amorphous InGaZnO4 with 6.9 OH per nm², tricarbonyl(trimethylenemethane)ruthenium adsorbed on a full inhibitor layer of butanethiol (bound by BuSH + OH* → C4H9S* + H2O; 5.2 per nm²), 1.16 nm² cell, gas at 10 Pa
functional: transition-state theory on rev-vdW-DF2//r²SCAN+rVV10
remark: not checked against measurements; one patch of a glass that a learned potential made; the slab has a lower form; with estimated vibrations
log10 θ_eq of the intact molecule at 250 °C, neglecting reactions: -9.9